Calculated properties

| Crystal | Space group | Case | Theory | Remark | Result |
|---|---|---|---|---|---|
| Na$_{2}$CoSnO$_{4}$ | #10 | point defect Bi$_\text{Sn}$, 1 out of 4 | PBEsol+DMFT | - | largest local d moment surviving at long times in the paramagnet 2.904 μB; largest unscreened (instantaneous) d-shell local moment 2.933 μB |
| Ru$_{3}$Co$_{2}$Ni$_{2}$ | #8 | (010) face, 6.4 Å thick film | HISS | doubtful: the run may have ended in a false, metastable or unconverged electronic or spin state | workfunction 4.15 eV |
| Zn$_{2}$In$_{2}$O$_{5}$ | #160 | - | r2SCAN meta-GGA | - | a 6.865 Å; cell parameter along the c axis 34.10 Å |
| SrSn$_{2}$Ge$_{2}$ | - | (11$\bar{2}$0)-oriented film, thickness ≈ 10 Å, indices referred to the ordered cell, Al substituted for the outermost Sn | HSE06 hybrid DFT | - | calculated band gap 0.00 eV |